Computed values

With ωB97M-V/SMD//B3LYP-D4, we obtain for the reaction of Si(GeH3)3–OH (model compound for SiGe) with HF and the H3O⁺ ion that cleaves the Si–O linkage in water (3 further explicit waters, etchant at 1 mol/L, its parts already together, associative path) (remark: this method missed its lab check; rough, as its top isn't a saddle) a Gibbs energy barrier at 25 °C (largest rise from the reactants or any minimum reached first) of 39.6 kJ/mol and a log10 of the Eyring rate per bond in s⁻¹ (25 °C, 1 mol/L of preassociated etchant) of 5.9. Calculations on the band of the torsion of OH bonded to Hf (one mode per cell) at the reacting site before the step Hf-O-H* + AlMe3 → Hf-O-AlMe2* + CH4 (earlier: HfCl4 binds at O-H and loses Cl as HCl, then H2O replaces the grafted group's Cl with OH, releasing HCl (three times)) on α-cristobalite SiO2(101) with a single-silanol density of 4.9 nm⁻² (1.6 nm² cell) with r2SCAN+rVV10 (remark: not checked against measurements; less sure, as it couples to atoms that were held) yield an infrared intensity (per cell, field normal to the surface) of 24 km/mol. With rev-vdW-DF2, we obtain for HI* → H* + I* on mixed Al/Rh-terminated RhAl(110), I-precovered at 4.9 per nm² (1.01 nm² cell) (remark: not checked against measurements; an adsorbed state may be short-lived) a reaction energy (each species adsorbed separately) of -1.10 eV. With r2SCAN, we obtain for the fcc Rh Σ9 (221)[1-10] symmetrical tilt grain boundary containing Ta (substituting for Rh, 1.15 solute atoms per nm²) a shortest Ta-Rh distance of 2.64 Å, a Bader charge of the Ta solute of 1.64 e and an expansion normal to the boundary, relative to the clean one of 0.02 Å. Calculations on an O vacancy near the interface of amorphous SiO2 on amorphous InGaZnO4 (model 2) (0.4 Å into the amorphous SiO2 from interface 1) with HISS (remark: one site in one model; includes a wider rearrangement of the stack; an unsure charge correction; the same calculation in HSE06 missed its lab check) yield a transition level above valence band of amorphous InGaZnO4 (+2/0) of 2.19 eV. With LDA, we obtain for layered hexagonal (held flat) Al0.75Sc0.25N with As on 2.08% of the anion sites (stress-free, one quasi-random Al36Sc12N47As cell) (remark: not checked against measurements) a lattice constant a of 3.386 Å and a lattice constant c of 4.260 Å. Calculations on a Ni_Al center in ordered In0.25Al0.75P in P-43m (an ordered alloy) with DD-RSH-CAM (remark: less sure for a partly filled d or f shell; this method missed its lab check) yield a transition level above valence band (0/-1) of 0.38 eV and a transition level below conduction band (0/-1) of 2.17 eV. With r2SCAN, we obtain for a Ga atom (bonded to 4 O; 3.25 Å from the defect) at an O vacancy holding two H (charge 0; as two H on metals; the missing O was bonded to 2 Ga and 1 Zn; nearest metals Ga at 1.7 Å, Zn at 2.6 Å, Ga at 2.6 Å, Ga at 3.1 Å and Ga at 3.1 Å) in amorphous indium gallium zinc oxide with an atomic ratio of In:Ga:Zn = 1:2:1 (remark: not checked against measurements; a learned potential made the glass; includes a lasting rearrangement of the glass; with the core hole its sign may differ) an initial-state Ga 1s binding-energy shift (relative to its element's mean in the defect-free film) of -0.15 eV and an initial-state Ga 1s binding-energy shift (relative to the same atom without the defect) of -0.33 eV.